Computed values

Within HSE, monoclinic VPd2NiGe2 (100) (#11) (d_slab = 18.6 Å) is found to have an electronic density of states near the Fermi level (within about 0.2 eV) of 0.419 states/eV per atom.
A neutral O interstitial in Hf3SiC (Cmcm) (30-atom cell) was studied in vdW-DF3-opt2, where its electronic density of states near the Fermi level (within about 0.4 eV) equals 0.498 states/eV per atom.